DFT results

| formula | space group | system | experimental value | theory | remark | result |
|---|---|---|---|---|---|---|
| Cu$_2$Ni | #71 | - | - | r²SCAN | - | a-axis lattice constant 2.497 Å; lattice parameter b 3.534 Å; lattice parameter c 7.499 Å; D$_{calc}$ 9.323 g/cm³; nearest-neighbor distance averaged over all atoms 2.486 Å; minimum nearest-neighbour distance 2.482 Å |
| InGa2P3 | P63mc | (10-10) surface, 6.8 Å film | - | HSE06@PBE | - | IP 5.54 eV |
| In$_2$Cu$_2$SeS$_3$ | #5 | - | - | GGA-PBEsol | - | a-axis lattice constant 12.47 Å; lattice parameter b 5.553 Å; lattice parameter c 5.552 Å |
| Ga$_3$AlP$_4$ | #215 | - | - | PBEsol+D3(BJ) | - | volume 20.0 Å3/atom |
| MgCaS$_2$ | #166 | - | - | GGA-PBEsol | - | heat of formation -1.83 eV per atom |
| Pr$_2$O$_3$ | #164 | (0001) surface plane, 5.9 Å film | Pr2O3 (phase not stated): work function = 2.8 eV (apparent, from Richardson plot, thermionic emission) | GGA-PBEsol | - | work function Φ 3.21 eV |
| polar orthorhombic ZrO$_2$ | - | neutral vacancy on the oxygen sublattice (3-fold site), 24-atom cell, O-rich | - | GGA-PBEsol | - | defect formation enthalpy ΔH$_f$ 6.25 eV |
| MoWSe$_2$Te$_2$ | #156 | iodine atom occupying a selenium lattice site (next to 3 W), 1 in 8 | - | LDA | doubtful: it includes the strain energy of another functional's geometry | energy of substitution 1.19 eV |
| Sn$_3$GeO$_8$ | #65 | antimony atom occupying a tin lattice site (site 1 of 2), 1 in 6 | - | SCAN | - | calculated largest gap near E$_F$ 0.864 eV; calculated HOMO-LUMO gap 0.000 eV |
| ZrHfSrBaO$_6$ | #82 | - | - | MACE-MPA-0 (machine-learned potential) | - | volume 14.7 Å3/atom |
| TiHf$_2$CN$_2$ | #44 | (010) surface plane, 9.0 Å film | - | GGA-PBE | - | calculated bandgap energy 0.00 eV |
| SiSe$_2$ | #15 | arsenic atom occupying a selenium lattice site, 1 in 24 | undoped SiSe2 (phase not stated): band gap = 2.4 eV | HSE06@PBE | doubtful | calculated largest gap near E$_F$ 1.227 eV |